Simulation summary

A15 Nb3Au, substitutional La on the Nb site, La doping level: 16.7% / LDA / density of states within about 0.4 eV of the Fermi energy 0.971 states/eV per atom
orthorhombic Ba2In5Ga3 (C222), substitutional Cd on the In site (site 2 of 4), sublattice concentration 1/15 / vdW-DF2 / density of states within about 0.4 eV of the Fermi energy 0.326 states/eV per atom
D0c Pt3Al, substitutional Ni on the Pt site (site 1 of 2), sublattice concentration 1/24 / r²SCAN / density of states within about 0.4 eV of the Fermi energy 0.524 states/eV per atom
MgZr4Se8 (C2/m), I substituting for Se (site 1 of 3), 1 in 16 / GFN1-xTB (tight binding) (remark: doubtful: it relaxed to a cell whose proportions differ from the given one's by over 8%) / density of states within about 0.4 eV of the Fermi energy 1.963 states/eV per atom
monoclinic CaMg8Rh4 (C2/m), neutral interstitial Rh, calculated in a cell of 26 atoms / r2SCAN+D3(BJ) / density of states within about 0.4 eV of the Fermi energy 0.491 states/eV per atom
hexagonal Ti2NAs (P63/mmc), neutral Ti vacancy, calculated in a cell of 32 atoms / HSE06 / density of states within about 0.4 eV of the Fermi energy 0.320 states/eV per atom
tetragonal Ba2Pd3AgSb4 (P-4m2), neutral H interstitial defect, calculated in a cell of 30 atoms / HSE06 / density of states within about 0.4 eV of the Fermi energy 0.348 states/eV per atom
tetragonal La2NiPtPd4B (I4mm) / MVS / density of states within about 0.4 eV of the Fermi energy 0.378 states/eV per atom
rhombohedral HfSnS2 (R-3m), neutral Hf vacancy, calculated in a cell of 36 atoms / PBEsol / density of states within about 0.4 eV of the Fermi energy 0.340 states/eV per atom
Hf2CoCu3Al2 (P3m1), neutral Hf vacancy (8-fold site), 32-atom cell / OFR2 / density of states within about 0.4 eV of the Fermi energy 0.544 states/eV per atom
hexagonal TiCrAs (P-62m), substitutional P on the As site (next to 6 Cr and 3 Ti), sublattice concentration 1/9 / HSE06 / density of states within about 0.4 eV of the Fermi energy 0.444 states/eV per atom
trigonal Ba3RuCu2O9 (P-3m1) / HSE06 / density of states within about 0.4 eV of the Fermi energy 0.238 states/eV per atom / degree of spin polarisation around E_F 63.62 % / maximum local spin moment 1.044 μ_B